Simulation summary

GGA-PBEsol gives Ag diffusing interstitially in rutile germanium oxide (path: the lowest for long-range travel along one line, charge +1) (remark: not checked against measurements) an activation barrier for hopping of 0.19 eV. r²SCAN predicts that Cu6Sn5 (space group C2/c) (η′-phase structure, axes b < c < a, β = 98°, in shear on (110) along [1-10], other stresses relaxed) (remark: this method missed its lab check; earlier instabilities weren't tested) has a theoretical shear strength at the first true-stress peak of 5.52 GPa. r²SCAN predicts that an O atom (bonded to 3 Ga; to 2 Ga and 1 Zn without the defect; 2.50 Å from the defect) at interstitial H (charge -1; as H on metal; nearest metals Zn at 1.7 Å, Ga at 1.7 Å, Ga at 2.6 Å, Ga at 2.6 Å and Ga at 3.3 Å) in amorphous gallium zinc oxide with an atomic Ga:Zn ratio of 5:1 (remark: such values missed their lab check; a learned potential made the glass; usually not the lowest form at this charge; the sign means little, as η is near 1) has a ¹⁷O QCC (C_Q) of -3.57 MHz and an asymmetry parameter of the nuclear quadrupole interaction of 0.94. PBEsol on rescaled r²SCAN geometries predicts that cleavage fracture on (101) planes in zirconium trialuminide (ZrAl3) (space group I4/mmm) (D023 structure, with a stepped cut in a cell of 8.00 × 9.06 Å at 77°) (remark: not checked against measurements) has a relaxed work of separation W_sep for the lowest-energy structure found with r2SCAN (both surfaces combined) of 3.77 J m-2. ωB97M-V/SMD//B3LYP-D4 with no outer waters predicts that the aqueous conversion of [Ru(HO2)3(H2O)3]⁺ (distorted octahedral, singlet, ligand bound by 3 O, protonated at O ×3) to [Ru(HO2)3(H2O)3]⁺ (octahedral, triplet, ligand bound by 3 O, protonated at O ×3) (ligand, in any protonation state: peroxide) (remark: not checked against measurements; a structure keeps a stray imaginary mode) has a standard Gibbs free energy change at 25 °C of 18.2 kJ mol⁻¹. ωB97M-V/SMD//B3LYP-D4 gives the third transition state in the aqueous cleavage of the Si-H bond of Si-H at a corner of a ten-atom cage cut from silicon and capped with H, as on a (111) face (a cluster model of silicon) by water (helped by NH3) (3 further explicit waters, etchant at 1 mol/L, associative path; at this point: H transfer) a net atomic charge of the silicon centre from intrinsic atomic orbitals of 0.59 e and a q_IAO(leaving H) of -0.40 e. HISS predicts that N on O's site with added H near the interface of amorphous Al2O3 on β-Ga2O3(-201) (3.3 Å into β-Ga2O3 from interface 1) (remark: one site in one model; not checked against measurements) has a passivation reaction energy (negative if exothermic) exchanging atoms with H2 molecules (Fermi level at mid-gap of β-Ga2O3) of -2.27 eV. rev-vdW-DF2 predicts that the reaction CHC(CH)O* → CHCO* + CH* on Al/Ru-terminated RuAl(110) (remark: this method missed its lab check) has an energy barrier for the surface reaction from the adsorbed initial state of 0.43 eV.